{"compound": "removal of one fluorine atom from an isolated TaF₃(NH₂) molecule to leave TaF₂(NH₂)", "method": "CCSD(T)//ωB97X-D3(BJ)", "remark": "not checked against measurements", "0 K bond dissociation energy [eV]": 5.67}
{"compound": "clean (100) surface of Si₀.₅Ge₀.₅ with p(2×2) ordering of buckled dimers", "system": "SiH3Cl adsorbed, supercell area of 1.22 nm²", "method": "transition-state theory on HSE06-D3(BJ)//r²SCAN+rVV10", "remark": "not checked against measurements; one random arrangement of the alloy", "Arrhenius activation energy for molecular desorption (250 °C) [eV]": 0.49, "log10 k_des (k_des in s⁻¹) for desorption of the intact molecule at 150 °C": 9.3, "log10 k_des (k_des in s⁻¹) for desorption of the intact molecule at 250 °C": 10.5, "log10 k_des (k_des in s⁻¹) for desorption of the intact molecule at 350 °C": 11.2, "log10 k_des (k_des in s⁻¹) for desorption of the intact molecule at 450 °C": 11.7}
{"compound": "clean AlN (112̄0)", "system": "reaction Si (adatom) + Al (top layer) → Si (top layer) + Al (adatom) (an adatom's exchange into the top layer), surface supercell of 1.07 nm²", "method": "transition-state theory on r²SCAN+rVV10", "remark": "not checked against measurements; its electronic state is in doubt", "log10(k/s⁻¹) at 1100 °C": 7.5, "log10(k/s⁻¹) at 1350 °C": 8.4, "log10(k/s⁻¹) at 1600 °C": 9.1}
{"compound": "4H-SiC", "system": "vanadium replacing silicon neighboring a native carbon interstitial, 4H polytype, charge -1, C3v symmetry, local vibrational mode: the only one, an asymmetric C-C-V stretch", "method": "RPBE at r²SCAN's lattice", "harm. freq. [cm⁻¹]": 1531}
{"compound": "gas-phase reaction Mo(CO)5(thf) → Mo(CO)4(thf) + CO", "system": "thf: tetrahydrofuran", "method": "a collision-limit estimate on ωB97M-V//PBE0-D3(BJ)", "remark": "not checked against measurements", "upper limit of log10 k∞ (k∞ in s⁻¹) at 200 °C": 3.4, "upper limit of log10 k∞ (k∞ in s⁻¹) at 300 °C": 6.0, "upper limit of log10 k∞ (k∞ in s⁻¹) at 400 °C": 7.8}
{"compound": "amorphous In-Ga-Zn-O (In:Ga:Zn = 3:1:1)", "system": "Ga atom (bonded to 5 O; 3.62 Å from the defect) at an O vacancy (charge +2; the missing O was bonded to 3 In; nearest metals In at 2.6 Å, In at 2.6 Å, In at 2.7 Å, In at 3.1 Å and In at 3.5 Å)", "method": "HSE06 on r²SCAN geometries", "remark": "such values missed their lab check; a learned potential made the glass", "⁷¹Ga QCC (C_Q) [MHz]": -6.1}
{"compound": "interstitial H near the a-Al₂O₃/a-InGaZn₄O₇ interface", "system": "site in a-InGaZn₄O₇ at 2.2 Å from interface no. 1, bound to 1 O in the +1 state and to 2 Ga in the -1 state, Fermi energy at the a-InGaZn₄O₇ valence band edge, vs. H₂ molecules", "method": "HISS", "remark": "one site in one model; not checked against measurements", "formation energy of the +1 charge state [eV]": -3.46, "formation energy of the 0 charge state [eV]": 2.78, "formation energy of the -1 charge state [eV]": 4.83}
{"compound": "Cu", "space_group": "Fm3̄m", "system": "mode I cleavage on (211), bulk interplanar distance at the cut d = 0.73 Å", "method": "DFT (r2SCAN)", "normal traction T_n at rigid opening δ = 0.15 Å [GPa]": 13.0, "normal traction T_n at rigid opening δ = 0.3 Å [GPa]": 19.4, "normal traction T_n at rigid opening δ = 0.45 Å [GPa]": 22.0, "normal traction T_n at rigid opening δ = 0.53 Å [GPa]": 22.4, "normal traction T_n at rigid opening δ = 0.6 Å [GPa]": 22.2, "normal traction T_n at rigid opening δ = 0.8 Å [GPa]": 20.8}